Calculated properties

compound, case, method, remark, result
SiO₂/GaN stack with interfaces on the polar GaN faces, N atom (bonded to 4 Ga at 1.89 to 2.01 Å; 2.8 Å from the defect's centre; 1.4 Å into the GaN from the interface at the Ga face (0001) of GaN) at an O vacancy with added F (charge 0; spin moment 1 μB; 1.0 Å into the amorphous SiO2 from the interface at the Ga face (0001) of GaN) in a stack, HSE06 ΔSCF, atoms' shifts narrowly missed their lab check; one small model of the interface; the mean of any spin-split line, core-level N 1s binding-energy shift (relative to the mean line inside the GaN without the defect) -0.23 eV
gaseous imidazole, "N atom (bonded to 2 C), isolated molecule", CCSD(T) with a fixed core hole on r2SCAN+rVV10 geometries, -, core-level N 1s binding-energy shift (relative to N bonded to 3 H in gaseous NH3) -1.14 eV
"HfO₂(1̄11) (monoclinic, hydroxylated, 2.3 terminal OH + 2.3 bridging OH + 2.3 H₂O per nm²)", "N atom (bonded to 2 C and Hf; N-C 1.45 Å, N-Hf 2.07 Å; one of 2 alike) of intact adsorbed Hf(NMe2)4, coverage 0.76 per nm²", HSE06 ΔSCF on r2SCAN+rVV10 geometries, "not checked against measurements; at best metastable, as a reacted form is lower; a bond of the surface opens", core-level N 1s binding-energy shift (relative to N bonded to 2 C and Hf in gaseous Hf(NMe2)4) -0.79 eV
β-Si3N4(0001) with 6.0 NH2 and 6.0 NH per nm², "N atom (in C4H13N2Si; bonded to 2 C and Si) of the adsorbed product of the step N-SiH2(NEt2)* + NH2 → N-SiH(NH2)(NEt2)* + H (earlier: SiH2(NEt2)2 binds at N-H and loses NEt2 as HNEt2), coverage 0.67 per nm²", r2SCAN ΔSCF on r2SCAN+rVV10 geometries, not checked against measurements; the product may have lower forms, core-level N 1s binding-energy shift (relative to N bonded to 2 C and Si in gaseous SiH2(NEt2)2) -1.04 eV; initial-state part of the N 1s shift (relative to N bonded to 2 C and Si in gaseous SiH2(NEt2)2) -0.27 eV; final-state (screening) part of the N 1s shift (relative to N bonded to 2 C and Si in gaseous SiH2(NEt2)2) -0.77 eV
monoclinic HfO2(010) between TiN(001) electrodes with 7.5 more O per nm², N atom (bonded to 4 Ti at 1.97 to 2.21 Å; 2.4 Å from the defect's centre; 0.5 Å into the electrode from the electrode's outer plane) at interstitial F (0.6 Å outside the electrode's outer plane) in a stack, LAK ΔSCF on r2SCAN geometries, atoms' shifts narrowly missed their lab check; one small model of the interface; includes a wider rearrangement of the stack; atoms move off their sites, core-level N 1s binding-energy shift (relative to the same atom without the defect) -0.70 eV
SiO2 on Si3N4, N atom (bonded to 3 Si at 1.72 to 1.74 Å; 2.5 Å from the defect's centre; 3.2 Å into the amorphous Si3N4 from the interface) at an N dangling bond (backed by two Si) with Se in place of the N (charge 0; 5.6 Å into the amorphous Si3N4 from the interface) in a stack, PBEsol ΔSCF on HSE06 geometries, atoms' shifts narrowly missed their lab check; one small model of the interface, core-level N 1s binding-energy shift (relative to the mean line inside the amorphous Si3N4 without the defect) -0.42 eV; initial-state part of the N 1s shift (relative to the mean line inside the amorphous Si3N4 without the defect) -0.49 eV; final-state (screening) part of the N 1s shift (relative to the mean line inside the amorphous Si3N4 without the defect) 0.07 eV
2H-AlN, "pair made of a substitutional gallium impurity at the aluminum site and an aluminum vacancy (Ga_Al–V_Al), charge -3, atom: N with 2 Al at 1.78 Å and 1 Ga at 1.85 Å, 1.9 Å from the defect", PBEsol ΔSCF on r2SCAN geometries, such values missed their lab check, core-level N 1s binding-energy shift (relative to the perfect crystal) -2.73 eV
Si₃N₄/GaN stack with interfaces on the polar GaN faces, N atom (bonded to 4 Ga at 1.93 to 1.97 Å; 3.2 Å from the defect's centre; 5.9 Å into the GaN from the interface at the N face (000-1) of GaN) at an N vacancy (charge -1; 6.0 Å into the GaN from the interface at the N face (000-1) of GaN) in a stack, PBEsol ΔSCF on HSE06 geometries, atoms' shifts narrowly missed their lab check; one small model of the interface, core-level N 1s binding-energy shift (relative to the same atom without the defect) -0.59 eV; initial-state part of the N 1s shift (relative to the same atom without the defect) -0.46 eV; final-state (screening) part of the N 1s shift (relative to the same atom without the defect) -0.13 eV
gaseous aminotrimethylsilane (SiMe3(NH2)), "N atom (bonded to 2 H and Si), isolated molecule", CCSD(T) with a fixed core hole on r2SCAN+rVV10 geometries, -, core-level N 1s binding-energy shift (relative to N bonded to 3 H in gaseous NH3) -1.37 eV
clean wz-ZnO(101̄0) surface, "N atom (in C2H6N; bonded to 2 C, and to 2 Zn of the surface) of the adsorbed product of the step ZrCp(NMe2)3 → Zr(C5H5)(NMe2)2* + NMe2*, coverage 0.75 per nm²", PBEsol ΔSCF on r2SCAN+rVV10 geometries, not checked against measurements; the product may have lower forms, "core-level N 1s binding-energy shift (relative to N bonded to 2 C and Zr in gaseous ZrCp(NMe2)3, a mean over 3 such atoms) 0.08 eV"
Ru(0001) surface with a 1/4 ML p(2×2) oxygen adlayer in hcp hollow sites, "N atom (bonded to 2 C and Ta; one of 5 alike) of intact adsorbed Ta(NMe2)5, coverage 0.99 per nm²", PBEsol ΔSCF on r2SCAN+rVV10 geometries, not checked against measurements; the hole is probably overscreened in this small cell, "core-level N 1s binding-energy shift (relative to N bonded to 2 C and Ta in gaseous Ta(NMe2)5, a mean over 5 such atoms, after adding the adsorbate-free surface's work function) 0.22 eV"
GaN(0001) with an overlayer of Al₂SiO₅, N atom (bonded to 1 Si at 1.71 Å and 3 Ga at 2.00 to 2.13 Å; bonded to the added Si; 1.5 Å into the GaN from the interface at the Ga face (0001) of GaN) at a Ga dangling bond (backed by three N) with Si in place of the Ga (charge +2; 1.4 Å into the GaN from the interface at the Ga face (0001) of GaN) in a stack, HSE06 ΔSCF, atoms' shifts narrowly missed their lab check; one small model of the interface, core-level N 1s binding-energy shift (relative to the same atom without the defect) 1.96 eV